DFT results

Formula; Space group; Case; Functional; Remark; Result
Ga3LaRu2; P6/mmm, no. 191; zinc substitutional on gallium, substitution level 1/18; PET-MAD-S 1.6 (machine-learned potential); -; ΔE_sub 0.56 eV
As2In4NSb; R3m, no. 160; neutral antimony-on-indium antisite defect (next to 1 As and 3 N), periodic cell with 32 atoms; DFT-r2SCAN; -; "mean radial displacement of the defect's first coordination shell (positive outward) 0.093 Å; max. displacement of host atoms 0.175 Å"
BaIrO6Sb; P312, no. 149; -; DFT-HSE06; -; net magnetic moment μ 0.22 μB per atom
phi-AgIn2; -; lithium substitutional on indium, substitution level 1/16; DFT-r2SCAN; doubtful: the k-mesh, or the interpolation on it, may be too coarse; "cell parameter a 6.855 Å; c-axis lattice parameter 5.671 Å"
AlFe3(10-11) slab; P63/mmc, no. 194; 9.0-Å-thick slab; MGGAC; -; work function Φ 4.11 eV
As3Au4Ba2PSr2; C2, no. 5; -; PET-MAD-S 1.6 (machine-learned potential); -; formation energy per atom -0.97 eV/atom
D019 MoRh3; P63/mmc; -; DFT-r2SCAN; doubtful: it includes the strain energy of another functional's geometry; formation energy per atom -0.26 eV/atom
As2CuSe; P3m1, no. 156; -; HSE06+D3(BJ); -; computed E_g 0.00 eV
Cd2OSe; Cmc21; (110) surface, 10.8 Å film; DFT-HSE06; doubtful: it includes the strain energy of another functional's geometry; surface formation energy 0.42 J/m²
LaRhSn2; Cmcm, no. 63; -; DFT-r2SCAN; -; formation energy per atom -0.85 eV/atom
Ti2GaC MAX phase; P63/mmc; -; HSE12; -; average DOS within approximately ±0.4 eV of the Fermi level 0.230 states/eV per atom
Cd2Hg3Te7Zn2; P1, no. 1; -; BEEF-vdW; -; computed E_LUMO − E_HOMO 0.120 eV
CuMg3Y2(10-10) slab; P63/mmc, no. 194; 10.2-Å-thick slab; SG4; -; computed E_g 0.00 eV
PtSe5Ta; Cmcm, no. 63; free-standing 2D crystal, 1L; r²SCAN+D3(BJ); -; work function Φ 5.60 eV
Nb5Te4; I4/m, no. 87; boron substitutional on tellurium, substitution level 1/12; rev-vdW-DF2; doubtful: it includes the strain energy of another functional's geometry; ΔE_sub 0.92 eV
KLiAg2I4; I222; -; DFT-HSE06; -; median photon energy of the optical transitions 7.378 eV
V5RuFe4; P4/mmm; (110) surface, 8.1 Å film; DFT-PBEsol; -; "average DOS within approximately ±0.2 eV of the Fermi level 1.101 states/eV per atom; spin polarization near the Fermi level 22.70 %; largest local spin magnetic moment μ_spin 0.845 Bohr magnetons"
Cl2Cs2I2Sn; I4/mmm, no. 139; neutral tin-on-iodine antisite defect, pure-element reservoirs, 35-atom supercell; DFT-PBEsol; -; defect formation energy 4.15 eV
Ga3NiRu2Zr3(10-10) slab; P-62m, no. 189; 18.4-Å-thick slab; DFT-PBEsol; -; computed E_g 0.00 eV
CoNiZr4(100) slab; I422, no. 97; 6.3-Å-thick slab; v2-sregTM; -; average DOS within approximately ±0.2 eV of the Fermi level 1.350 states/eV per atom
MoN3Y(100) slab; Ama2, no. 40; 7.4-Å-thick slab; DFT-HSE06; -; computed minimum vertical band gap 3.096 eV
Tl3SeF; P21/m; (010) surface, 6.3 Å film; BEEF-vdW; doubtful: it includes the strain energy of another functional's geometry; surface formation energy 0.17 J/m²
Hf3N6Sc2Y(010) slab; C2/m, no. 12; 4.8-Å-thick slab; DFT-PBEsol; -; average DOS within approximately ±0.2 eV of the Fermi level 0.441 states/eV per atom
MgTlY(10-10) slab; P-62m, no. 189; 6.5-Å-thick slab; DFT-r2SCAN; -; "average nearest-neighbor distance ⟨d_NN⟩ 2.957 Å; extent of the slab's atomic coordinates along the surface normal 5.039 Å; minimum nearest-neighbour distance 2.879 Å"
MgCu2; P63/mmc; neutral Mg vacancy, 36-atom cell, Cu-rich; DFT (LDA); doubtful: it includes the strain energy of another functional's geometry; defect formation energy 2.15 eV
NaCrSe2; P-3m1; Co substituting for Cr, 1 in 9; DFT-HSE06; -; "computed largest eigenvalue gap in the neighborhood of the Fermi level 1.327 eV; computed E_LUMO − E_HOMO 1.327 eV; cell spin magnetic moment 24 Bohr magnetons; largest local spin magnetic moment μ_spin 3.154 Bohr magnetons"
RbScO2; I-42d; (110) surface, 10.5 Å film; HISS; -; ionization energy 5.72 eV
AlAs4BGa2; Cm, no. 8; -; PET-OMat-S (machine-learned potential); -; bulk modulus B_0 73 GPa
Al6IrNi4Pt; P1, no. 1; -; DFT-PBEsol; -; average DOS within approximately ±0.4 eV of the Fermi level 0.387 states/eV per atom
O6Os2Sr(11-20) slab; P-31m, no. 162; 10.6-Å-thick slab; HISS+SOC; doubtful: the cells may differ in a second way, such as a distortion that only some of them made, so their differences needn't come from the stated change; ionization energy 4.99 eV
L12 Fe3Pt; Pm-3m; Bi substituting for Fe, 1 in 24; PET-OMat-S (machine-learned potential); -; ΔE_sub 1.56 eV
RuV11; C2/m, no. 12; iron substitutional on vanadium (site 3 of 5), substitution level 1/22; DFT-r2SCAN; doubtful: it includes the strain energy of another functional's geometry; ΔE_sub -0.13 eV